Computed values

- 4H-SiC, boron substitutional on silicon neighboring a chlorine substitutional on carbon, 4H polytype, charge -1, spin 1/2, on the hexagonal site of C and the quasi-cubic site of Si, about C1 symmetry, nucleus: Si with 3 C at 1.83 to 1.84 Å and 1 Cl at 2.44 Å, with the most spin: DD-PBE0 on HSE06 geometries (remark: the isotropic part lacks core polarization) isotropic ²⁹Si hyperfine coupling a -101 MHz, axial ²⁹Si hyperfine coupling b (A∥ = a + 2b) -40.1 MHz
- Si, substitutional gold dopant neighboring a substitutional sulfur dopant, charge 0, spin 1/2, about Cs symmetry, nucleus: Si with 4 Si at 2.35 to 2.36 Å, 5.86 Å from the atom with the most spin, mean of 2 alike: DFT-HSE06 (remark: the isotropic part lacks core polarization) isotropic ²⁹Si hyperfine coupling a -10.7 MHz, axial ²⁹Si hyperfine coupling b (A∥ = a + 2b) -1.88 MHz